DFT results

DFT (PBE) run on Al2GaInSb4 (Pm, no. 6), Hg(Al) (site 1 of 2), 1 in 8 finished: lattice constant a = 7.361 angstrom, lattice constant b = 4.451 angstrom, cell length c = 7.769 angstrom, average nearest-neighbor distance at the 4-coordinate dopant site = 2.814 angstrom, volume change per atom = 0.764 %
DFT (PBE) run on Sn2Cu2La (P4/nmm, no. 129), (100) slab, 6.8 Å film finished: specific surface energy = 0.93 J/m²